Simulation summary

Formula & System & Method & Remark & Zn 2p BE shift vs. mean Zn BE of the defect-free film [eV] \\
\hline
amorphous InGaZnO$_{4}$ quenched at 3 K/ps & Zn atom (neighbours O at 1.88, 1.89, 2.01 and 2.36 Å; nearest metal In at 3.13 Å), no defects, quench #3 & r²SCAN ΔSCF & not checked against measurements; a learned potential made the glass & 0.16 \\